Calculated properties

At the ωB97M-V//ωB97X-D3(BJ) level, the gas-phase dissociative electron attachment e⁻ + NC4H8 → C4H7N (SMILES C1=NCCC1) + H⁻ (parent molecule: the neutral radical of the pyrrolidino ligand) (remark: not checked against measurements) shows a thermochemical threshold energy at 0 K of 0.51 eV. According to ωB97M-V/SMD//B3LYP-D4, H3O⁺-assisted cleavage of the Sn–O bond by HF in water for the Sn(OH)3-OSn(OH)3 cluster model of SnO2 (3 further explicit waters, etchant at 1 mol/L, its parts already together, a path on which the metal first binds the new group) (remark: this method missed its lab check; the metal has fewer neighbors than in many solids, so may react far more easily than its film; the metal may hold too few waters; ωB97M-V's barriers on metals are below measured ones; forms with a further bridge, which can be much lower, were left out) has a Gibbs energy barrier at 25 °C (largest rise from the reactants or any minimum reached first) of 46.8 kJ/mol and a log10 of the Eyring rate per bond in s⁻¹ (25 °C, 1 mol/L of preassociated etchant) of 4.6. At the r2SCAN+rVV10 level, the reaction Ru(EtCp)2 → Ru(EtCp)* + EtCp* (Ru(EtCp)2 = bis(ethylcyclopentadienyl)ruthenium) on (0001) face of ruthenium with atomic oxygen adsorbed in one of every four hcp hollows (2×2 periodicity) (1.01 nm² cell) (remark: this method missed its lab check on barriers; a structure isn't fully relaxed; the saddle may be that of another motion) shows a transition-state energy (relative to the separated reactants) of 0.31 eV. At the DD-r2SCAN level, Si on N's site in wurtzite AlN (P63mc) (net spin 1 μB at charge 0 and 0 μB at charge -1) shows a mass-weighted displacement ΔQ between the charge states (0/-1) of 1.37 amu^½ Å and a largest displacement of an atom between the charge states (0/-1) of 0.12 Å. At the RPBE//rev-vdW-DF2 level, the reaction MoCp2Cl2* + Si(CH3)3* → MoCp2Cl* + SiCl(CH3)3* on Mo(110) (remark: the barrier may be far too high, as the path may not begin at the reactant's lowest pose) shows an activation barrier from the separately adsorbed reactants of 2.45 eV. At the r2SCAN+rVV10 level, one Al adatom on freestanding perfect 1H-WSe2 monolayer with the in-plane lattice expanded by 2% biaxially (where it lands) shows a Bader charge of Al of 0.89 e and a shortest Al-Se distance of 2.70 Å. At the r2SCAN+rVV10 level, the etch step (*Si)3SiBr + HF(g) → (*Si)2SiBrF + *SiH (HF breaking the Si-Si back bond) on Si(111), with one H on each top Si atom (1.15 nm² cell) (remark: other bonds change too) shows a length of the new Si-F bond in the product of 1.62 Å and a length of the new Si-H bond in the product of 1.51 Å. According to r2SCAN with HSE06 band edges, the Ga_Al defect in InAl7N8 (Cm, #8) (an ordered alloy, on the 2a site with 4 N neighbours at a mean 1.91 Å) has an only stable charge of 0.00 e. At the LC-ωPBE-D3(BJ)/SMD//B3LYP-D4 level, the conversion of H2O2 + Ti(NH2)3(NHTi(NH2)3) to Ti(NH2)4 + Ti(NH2)3(OOH) in water (undissociated molecules at 1 mol/L in pure water, no explicit solvent) (remark: checked against only a few measurements) shows a Gibbs energy of reaction at 25 °C of -34.4 kJ/mol. At the ωB97M-V without VV10//ωB97X-D3(BJ) level, gaseous Si(OH)(OtBu)2 (name: bis(tert-butoxo)(hydroxo)silicon) (remark: not checked against measurements) shows a mean static electronic polarizability of 20.8 Å³. According to ωB97M-V//ωB97X-D3(BJ), the gas-phase dissociation GeH3(SiMe3)⁺ → GeH2(SiMe3) + H⁺ (remark: not checked against measurements) has a dissociation energy at 0 K of 8.41 eV. At the r2SCAN meta-GGA level, interfacial Ag in the Cu(111)/Si3N4(0001) coincidence interface (beta polymorph of Si3N4) (one solute atom per 0.50 nm², matched at 9:1 surface cells, rotated by 0°, Si3N4 strained by -0.3% and -0.3%) (remark: this method missed its lab check; an idealized interface, with no sites tried inside the Si3N4; may not be fully relaxed; the conductor would break within itself first; the fracture surfaces are metastable) shows a Rice-Wang change in the work of separation per solute atom (negative if embrittling) (solute on the Cu fracture surface) of -0.48 eV and a change in the work of separation per area (solute on the Cu fracture surface) of -0.15 J/m². At the RPBE//rev-vdW-DF2 level, the reaction 2 Co(tmeda)Cl2(g) + SiHCl3(g) + 3 H2(g) → Co2Si(s) + 2 tmeda(g) + 7 HCl(g) (tmeda: tetramethylethylenediamine) (remark: this method missed its lab check, putting depositions too far uphill) shows an electronic reaction energy of 1.93 eV, a reaction free energy with each gas at 1 bar (200 °C) of -0.27 eV, a reaction free energy with each gas at 1 bar (300 °C) of -0.69 eV and a reaction free energy with each gas at 1 bar (400 °C) of -1.11 eV. According to GGA-PBEsol, the W_i defect in Ge (in the lowest form on its migration path) (remark: a rival form or path lies close; the same calculation in r2SCAN missed its lab check) has a relaxation volume (charge 0) of 11.0 Å³. According to B3LYP-D4/C-PCM, Si–O bond cleavage in SiH(OH)2–OSiH3 (HSQ cluster model) by H2O in aqueous solution (3 further explicit waters, in pure water, associative path) (remark: this method missed its lab check) has a Gibbs energy rise at 25 °C (between the two points that set ωB97M-V's barrier) of 85.1 kJ/mol. According to PBEsol on rescaled r2SCAN geometries, a free-standing 0.64 nm thick (110) film of IrAl (Pm-3m) (3 atomic layers, with 7.9 N atoms/nm² adsorbed in an ordered layer on the top face) (remark: not checked against measurements) has an adsorption energy per N atom (against ½ N2, negative if bound, without zero-point energy) of 0.54 eV. At the LAK on r2SCAN geometries level, a Zn atom (neighbours O at 1.86, 1.87 and 1.94 Å; nearest metal Zn at 2.78 Å; 2.64 Å from the defect) at interstitial H (charge 0; as H on metal; nearest metals Zn at 1.7 Å, Zn at 2.6 Å, Ga at 2.9 Å, Ga at 3.2 Å and Zn at 3.3 Å) in non-crystalline In–Ga–Zn oxide with [In]:[Ga]:[Zn] = 1:2:1 (remark: a learned potential made the glass; the structure isn't a minimum in HSE06; this form is never the stable one in HSE06) shows a net s spin on the atom (in its PAW sphere) of -0.005 electrons, a net p spin on the atom (in its PAW sphere) of -0.004 electrons and a net d spin on the atom (in its PAW sphere) of 0.003 electrons. According to r2SCAN+rVV10, a loss peak (mostly the O-H stretch of weakly hydrogen-bonded OH bonded to Si) in the infrared difference spectrum (after less before, reacting groups only, field normal to the surface, 20 cm-1 line width) of the step O-H* + Ru(EtCp)(dmpd) → O-Ru(EtCp)* + Hdmpd (dmpd = 2,4-dimethylpentadienyl) on low-cristobalite SiO2(101) (single-silanol coverage: 4.9 nm⁻²) (1.6 nm² cell) (remark: such values missed their lab check in r2SCAN+rVV10; the product may have lower forms) has a harmonic wavenumber of 3697 cm-1. According to r2SCAN meta-GGA, the (C_O–C_O) defect complex in alpha-Al2O3 (R-3c, #167) (charge -2) (remark: such values missed their lab check, which had only other elements) has an initial-state Al 2p binding-energy shift from the perfect crystal (one atom 3.1 Å from the defect's centre) of -0.66 eV. According to RPBE, a 2-atom Cu cluster on bare RuO2(110) (unreacted with the surface) (remark: the same calculation in r2SCAN+rVV10 missed its lab check; the slab's magnetism may be an artefact) has an energy of the heaped or upright form less the flat-lying form of 1.62 eV. According to LAK with a full core hole on r2SCAN geometries, an O atom (neighbours Ga at 1.83 Å (which has 4 O), Ga at 1.84 Å (4 O)) in non-crystalline In–Ga–Zn oxide with [In]:[Ga]:[Zn] = 1:3:2 (defect-free, quenched sample 3, 1 eV broadening, energy scale calibrated to ZnO's measured peak) (remark: such values missed their lab check; a learned potential made the glass) has an onset of the O K-edge absorption (where the cross-section reaches 0.25 Mb) of 531.79 eV, a centroid of the O K-edge absorption (over 528 to 548 eV) of 538.24 eV, a peak energy of the O K-edge absorption (1st of 3 peaks) of 533.6 eV, a peak energy of the O K-edge absorption (2nd of 3 peaks) of 536.0 eV and a peak energy of the O K-edge absorption (3rd of 3 peaks) of 539.5 eV. At the r2SCAN-D4//ωB97X-D3(BJ) level, electron-impact ion-pair formation from gas-phase RuCl2(OH) giving RuCl(OH)⁺ and Cl⁻ (remark: not checked against measurements; a ground state's spin is unsure) shows a thermochemical threshold energy at 0 K of 8.35 eV. According to r2SCAN+rVV10, a freestanding (110)-oriented monoclinic ZrO2 (P21/c) thin film with a thickness of 8 cation layers (with 3 × (O replaced by 2 F) on each face per 39 Å² cell) (remark: not checked against measurements; the k-mesh can miss a band edge) has an ionisation energy (mean of both faces) of 9.79 eV, an electron affinity (mean of both faces) of 5.42 eV and a theoretical band gap (counting any surface states) of 4.37 eV. At the scalar-relativistic r2SCAN level, a pair of neutral Al and Hf atoms in vacuum (lowest electronic state found, classical scattering by the repulsive part of the potential, Al striking Hf at rest, by laboratory energy) (remark: not checked against measurements) shows a nuclear stopping cross section (at 115 eV) of 103 eV Å², a nuclear stopping cross section (at 345 eV) of 183 eV Å², a nuclear stopping cross section (at 1151 eV) of 310 eV Å² and a nuclear stopping cross section (at 3453 eV) of 470 eV Å². According to r2SCAN+rVV10, Ca2HfO4 in the Ruddlesden-Popper structure ((001) film at +2% biaxial strain, space group Pbca) (remark: not checked against measurements) has a strain energy relative to the stress-free cell of 65.8 meV per formula unit and a mean in-plane stress (positive if tensile) of 4.8 GPa. At the r2SCAN meta-GGA level, interstitial oxygen near the interface between amorphous Al2O3 and the underlying amorphous InGaZnO4 (1.5 Å into the amorphous InGaZnO4 from interface 1, bonded to 1 O at charge +2, bonded to 1 Al + 1 Ga at charge -2) (remark: one site in one model; shallow levels aren't counted; includes a wider rearrangement of the stack; the defect moves or rebonds away from this site; its depth differs with its charge) shows a stable charge with the Fermi level at the VBM of amorphous InGaZnO4 of 2 e and a stable charge with the Fermi level at the CBM of amorphous InGaZnO4 of -2 e. According to LAK ΔSCF on r2SCAN geometries, an In atom (with a share of the trapped electrons; neighbours O at 2.17, 2.23, 2.29 and 2.30 Å; nearest metal Zn at 3.01 Å; 4.04 Å from the defect) at interstitial H (charge -1; as a hydroxyl; nearest metals Ga at 2.3 Å, Zn at 2.4 Å, Zn at 2.7 Å, Ga at 2.8 Å and In at 2.9 Å) in InGaZnO4 in a low-density amorphous state at 5.53 g/cm³ (remark: not checked against measurements; a learned potential made the glass; metals trap two of the electrons, and in HSE06 such forms are almost never as stable as charge +1; without the cell's charged background, about 0.2 eV higher per unit of positive charge) has a core-level In 3d binding-energy shift (relative to its element's mean in the defect-free film) of -0.18 eV. At the CCSD(T)//ωB97X-D3(BJ) level, the gas-phase dissociative ionization e⁻ + SiMeBr2 → SiMeBr + Br⁺ + 2 e⁻ (remark: not checked against measurements) shows a thermochemical threshold energy at 0 K of 14.25 eV. According to ωB97M-V//r2SCAN+rVV10, the reaction Ru(EtCp)* + H2 → RuH* + EtCpH on amorphous Si3N4 with 4.3 NH2 and 4.3 NH per nm², carrying the product of N-H* + Ru(EtCp)2 → N-Ru(EtCp)* + EtCpH (1.16 nm² cell) (remark: not checked against measurements; a structure isn't fully relaxed; its edge-sharing tetrahedra may be unusually reactive; one patch of a glass that a learned potential made; the precursor's own reaction is doubtful; the slab has a lower form) has a reaction energy (from the separated reactants to the adsorbed products) of 0.82 eV and a desorption energy of the gaseous product of 2.33 eV. At the binary-encounter-Bethe (BEB) theory on Hartree-Fock orbitals with an ωB97M-V threshold level, gaseous FeOBr2 (name: dibromooxoiron) (remark: not checked against measurements; its ionization threshold is unsure; Hartree-Fock's electronic state may differ from DFT's) shows an electron-impact ionization rate coefficient (Maxwellian electrons, kT = 2 eV) of 2.4e-16 m³/s, an electron-impact ionization rate coefficient (Maxwellian electrons, kT = 3 eV) of 2.2e-15 m³/s, an electron-impact ionization rate coefficient (Maxwellian electrons, kT = 5 eV) of 1.5e-14 m³/s and an electron-impact ionization rate coefficient (Maxwellian electrons, kT = 10 eV) of 8e-14 m³/s. At the RPBE//rev-vdW-DF2 level, Al(CH3)Cl2* on Al/Co-terminated CoAl(110) (remark: the same calculation in rev-vdW-DF2 missed its lab check on binding energies; some starts fell apart, so it may be short-lived) shows a harmonic free energy of adsorption at 10 Pa (200 °C) of 0.52 eV, a harmonic free energy of adsorption at 10 Pa (300 °C) of 0.78 eV and a harmonic free energy of adsorption at 10 Pa (400 °C) of 1.03 eV. According to optB88-vdW//rev-vdW-DF2, the reaction AlCpI2* → AlCpI* + I* on Al/Sc-terminated Al3Sc(111) (remark: the same calculation in rev-vdW-DF2 missed its lab check) has an activation barrier from the adsorbed reactant of 0.09 eV and an energy of the transition state relative to the gas-phase reactant of -2.44 eV.